First-principles data

We ran r2SCAN+rVV10 on the band of the Si-O stretch of O bonded to Al and Si (mixed with the Al-O stretch of O bonded to Al and Si; one mode per cell) at the reacting site before the step Al-O-H* + HfCl4 → Al-O-HfCl3* + HCl (earlier: AlMe3 monomer binds at O-H and loses Me as CH4, then H2O replaces the grafted group's Me with OH, releasing CH4 (twice)) on α-cristobalite SiO2(101) slab bearing 4.9 single silanols (≡Si-OH) per square nanometer of surface (computational cell 1.6 nm² in area) (remark: such values missed their lab check in r2SCAN+rVV10) and found that its harmonic frequency ω is 1114 cm⁻¹ and its harmonic wavenumber after deuteration (H → D) is 1121 cm⁻¹.
We ran rev-vdW-DF2 on the band of the antisymmetric Si-C stretch of CH3 bonded to Si (mixed with the rock of CH3 bonded to Si; 2 modes per cell) at the reacting site after the step SiMe3(NMe2) → SiMe3* + NMe2* on bare Si(100), with buckled dimers (p(2×2)) (1.2 nm² cell) (remark: the product may have lower forms) and found that its intensity-weighted centroid of the harmonic frequencies is 674 cm⁻¹.
When the band of the rock of NH2 bonded to Si (the higher in wavenumber of 2 such; one mode per cell) at the reacting site after the step N-H* + Hf(NMe2)4 → N-Hf(NMe2)3* + HNMe2 on amorphous Si3N4 with 4.3 NH2 and 4.3 NH per nm² (1.2 nm² cell) is calculated with GGA-PBEsol (remark: such values missed their lab check in r2SCAN+rVV10; one small patch, and a learned potential made the glass; the product may have lower forms), the harmonic frequency ω is 896 cm⁻¹.
We ran GGA-PBEsol on the band of the O-H stretch of hydrogen-bonded OH bonded to Al, Ga and In (one mode per cell) at the reacting site after the step O-H* + O-AlMe2* → (O)2AlMe* + CH4 (earlier: AlMe3 monomer binds at O-H and loses Me as CH4) on amorphous InGaZnO4 surface with 6.9 OH groups per nm² (computational cell 1.2 nm² in area) (remark: such values missed their lab check in r2SCAN+rVV10; one small patch, and a learned potential made the glass; another conformer than in r2SCAN+rVV10; the product may have lower forms) and found that its harmonic frequency ω is 2935 cm⁻¹.
We ran r2SCAN+rVV10 on the band of the antisymmetric Ru-C stretch of CH bonded to two C and Ru (one mode per cell) at the reacting site after the step O-H* + RuCp2 → O-Ru(C5H5)* + CpH on hydroxylated m-HfO2(-111) with 2.3 terminal and 2.3 bridging OH groups per nm² (computational cell 1.3 nm² in area) (remark: such values missed their lab check in r2SCAN+rVV10; the product may have lower forms; less sure, as it couples to atoms that were held) and found that its harmonic frequency ω is 405 cm⁻¹ and its harmonic wavenumber after deuteration (H → D) is 390 cm⁻¹.
We ran RPBE on a complex of S on a lattice site and B on a lattice site (S_{Ge}–B_{Ge}) in Ge (at the measured lattice, charge +1, C3v symmetry, local vibrational mode: the 2nd highest of 2) and found that its harmonic vibrational frequency (64-site supercell, single k-point) is 300 cm⁻¹.